trigonal AlInCO (11-20) surface (#156), 3.5 Å thick film / PBEsol / ionization energy: 5.37 eV
tetragonal BaCaPd4As4 (#139) / PBEsol / formation energy: -0.73 eV/atom
monoclinic PtNi6 (#12) / LDA / net magnetic moment: 0.57 μB/atom
fcc Ni (111) surface, 14.0 Å thick film / WC / density of states within about 0.2 eV of the Fermi level: 1.683 states/eV per atom / spin polarisation near the Fermi level: -79.25 % / largest spin moment on one atom: 0.683 μB
hexagonal ordered W0.75Mo0.25Te2 (#187), substitutional As on the Te site (As_Te) (site 1 of 4), x_As = 12.5% / r2SCAN+rVV10 (remark: doubtful: the cells may differ in a second way, such as a distortion that only some of them made, so their differences needn't come from the stated change) / change in volume per atom: -3.761 %
ordered Sb2Se0.5S2.5, 2D sheet / PBEsol+D3(BJ) (remark: doubtful) / electron affinity: 4.56 eV
tetragonal TaNi2 (110) surface (#139), 11.2 Å thick film / WC (remark: doubtful: it includes the strain energy of another functional's geometry) / surface energy: 2.36 J/m2
trigonal WSiC2 (11-20) surface (#156), 6.2 Å thick film / PBE (remark: doubtful: it includes the strain energy of another functional's geometry) / surface energy: 2.10 J/m2
rhombohedral RhCo (10-10) surface (#166), 5.3 Å thick film / PBEsol / net magnetic moment: 1.24 μB/atom
1T-SnSe2 (#164), 2D sheet, number of layers: 1 / PBE+D3 / electron affinity: 5.19 eV; vs observed: SnSe2 (P-3m1): electron affinity 5.18 eV (n-type)
O3-type NaCrS2 (11-20) surface (#166), 3.5 Å thick film / r2SCAN+rVV10 (remark: doubtful: it includes the strain energy of another functional's geometry) / surface energy: 0.80 J/m2
monoclinic MoSeTe (#12) / PET-MAD-S 1.6+D3(BJ) (machine-learned potential) / formation energy: -0.52 eV/atom
Sn5SiGe6 (P3m1), neutral Sn vacancy (site 1 of 5), 36-atom cell, from the pure elements / SCAN (remark: doubtful: it includes the strain energy of another functional's geometry) / formation energy: 2.44 eV
orthorhombic ordered Ge0.5Si0.5O2 (010) surface (#65), 9.2 Å thick film / PBE / ionization energy: 7.68 eV
trigonal ordered InAs0.5Sb0.5 (#156), neutral In antisite on the Sb site (In_Sb), 36-atom supercell at +1% (0001) epitaxial strain / HSEsol (remark: doubtful) / net spin moment of the cell: 0.000 μB
VSn2S2Se4 (C2/m), sheet, 2 layers / PBE+D3(BJ) (remark: doubtful: the cells may differ in a second way, such as a distortion that only some of them made, so their differences needn't come from the stated change) / work function: 5.59 eV
rhombohedral V2CO (11-20) surface (#166), 5.9 Å thick film / PBEsol / mean distance to the nearest neighbour: 1.956 Å / distance between the film's outermost nuclei: 4.637 Å / shortest distance between two atoms: 1.924 Å
beta-Ga2Se3, neutral vacancy on the Ga sublattice (V_Ga) (site 1 of 2), periodic cell with 30 atoms / AM05 (remark: doubtful: the moment doesn't fit the electron count, so bands are partly filled on this k-mesh) / net spin moment of the cell: 0.794 μB / largest spin moment on one atom: 0.191 μB
Mg2HgS2Se (P3m1) / HSE06 / calculated widest gap near the Fermi level: 1.623 eV / calculated gap between filled and empty levels: 1.623 eV
Zr3GeO8 (I-42m), Sc substituting for Zr (4-fold site), 1 in 6 / WC (remark: doubtful: it includes the strain energy of another functional's geometry) / substitution energy: 2.43 eV
tetragonal Ca2Au2Pb (100) surface (#127), 7.8 Å thick film / LDA / mean distance to the nearest neighbour: 2.902 Å / distance between the film's outermost nuclei: 6.201 Å / shortest distance between two atoms: 2.825 Å
tetragonal CuSnO2 (#99) / PBE+D3(BJ) / density of states within about 0.2 eV of the Fermi level: 0.460 states/eV per atom / mean Fermi velocity: 3.193 10⁵ m/s
monoclinic WSeS (#12), substitutional As on the S site (As_S) (site 1 of 2), 1/8 substitution / r2SCAN+rVV10 (remark: doubtful: it includes the strain energy of another functional's geometry) / substitution energy: 2.24 eV
BiSeI (Pnma), (010) surface, 4.2 Å film / LDA / ionization energy: 6.20 eV; vs observed: BiSeI (Pnma): ionisation energy 6.3 eV (approximate, BiOI contamination on sample surface)